| compound | system | method | remark | activation barrier from the adsorbed reactant [eV] |
|---|---|---|---|---|
| dissociation of adsorbed CHCHNH₂ into adsorbed CHCHNH and H on Ni/Si-terminated NiSi(010) (b < a < c setting) | - | RPBE//rev-vdW-DF2 | - | 0.56 |
| SiH₄* → SiH₃* + H* on Si-terminated PtSi(011) (b < a < c) with 17.7 Pt nm⁻² preadsorbed | A = 1.58 nm² | rev-vdW-DF2 | this method missed its lab check on clean surfaces' barriers; an adsorbed state may be short-lived; it may split as it lands; the saddle has no imaginary mode on a rigid slab | 0.08 |
| surface reaction SiH₂Cl₂* → SiH₂Cl* + Cl* over CoSi(100) (Co/Si termination) at a Me-amd coverage of 3.2 per nm² | 1.56 nm² cell, Me-amd: N,N'-dimethylacetamidinate | r²SCAN+rVV10//rev-vdW-DF2 | the same calculation in rev-vdW-DF2 missed its lab check on clean surfaces' barriers; it may split as it lands; the layer has a lower arrangement that the search missed; the slab's lower magnetic state isn't used | 0.21 |
| Zr(CH₃)₂(ads) → Zr(CH₂)(CH₃)(ads) + H(ads) on Al-terminated D023-ZrAl₃(110) | - | r²SCAN+rVV10//rev-vdW-DF2 | the same calculation in rev-vdW-DF2 missed its lab check; the barrier may be too low, as DFT didn't follow the whole path | 0.98 |
| reaction Hf(CH3O)(MeCp)2N* → Hf(MeCp)2N* + CH3O* on Hf/N-terminated HfN(100) | - | rev-vdW-DF2 | this method missed its lab check | 1.25 |
| the reaction RhCp(CO)2* → Rh(cyclo[CCHCHCHCH])(CO)2* + H* on Rh(100) | - | rev-vdW-DF2 | this method missed its lab check; an adsorbate's ring lies on the surface, and has nearly left its metal | 0.50 |
| bond scission of adsorbed CH₃N(CH)CH₂ that gives CH₃N(CH)CH* and H* on platinum (111) | - | rev-vdW-DF2 | this method missed its lab check | 0.72 |
| reaction Ti(N(CH3)2)Cl2* → TiCl2* + N(CH3)2* on Si-terminated C49-TiSi2(021) (axes a < c < b) | - | RPBE//rev-vdW-DF2 | - | 0.32 |